We ran vdW-DF-C09 on a (101)-oriented Ni8Sb surface (I4/mmm) (12.9 Å thick film) (remark: doubtful: it includes the strain energy of another functional's geometry) and found that its E_surf is 2.6 J m-2. We ran HSE06 on a (111)-oriented Na2PdH6 surface (Fm-3m) (4.2 Å thick film) and found that its E_surf is 0.2 J m-2. When the (101) surface of FeSi2 (P4/mmm) (9.5 Å film) is calculated with PBEsol, the E_surf is 1.8 J m-2. When a (100)-oriented RbIn4I5 surface (I4/m) (10.9 Å thick film) is calculated with r²SCAN, the E_surf is 0.1 J m-2.